First-principles data

PBEsol on r²SCAN+rVV10 geometries gives a free-standing (011) film of 16 cation layers cut from monoclinic (P21/c) HfO2 (bare) (remark: not checked against measurements) a surface energy (mean of both faces) of 1.63 J/m², an energy relative to the bulk monoclinic (P21/c) phase of 237.6 meV per cation and a magnitude of the difference between its faces' vacuum levels of 0.01 eV.
r²SCAN on r²SCAN+rVV10 geometries predicts that a free-standing cubic (P4̄3m) ZrO₂(111) slab with 4 cation layers (no adsorbates, symmetry imposed) (remark: not checked against measurements; keeps its phase only while its symmetry is held) has a surface energy (mean of both faces) of 1.16 J/m², an energy relative to the bulk monoclinic (P21/c) phase of 521.4 meV per cation and a magnitude of the difference between its faces' vacuum levels of 0.06 eV.
one-shot HSE06 on r²SCAN+rVV10 orbitals and geometries gives an m-Hf₀.₅Zr₀.₅O₂ (011) slab in vacuum (P21/c, 8 cation layers) (strained -1.5% along both in-plane axes, Hf and Zr on alternating atomic planes, nothing adsorbed) (remark: not checked against measurements) a surface energy (mean of both faces, relative to the equally strained crystal) of 1.57 J/m², an energy relative to the bulk monoclinic (P21/c) phase without strain of 467.6 meV per cation and an energy of the equally strained crystal that it was cut from relative to the bulk monoclinic (P21/c) phase without strain of 21.1 meV per cation.